Simulation summary

MgRuO4 in P21/c | HSE06 | calculated electronic band gap: 0.78 eV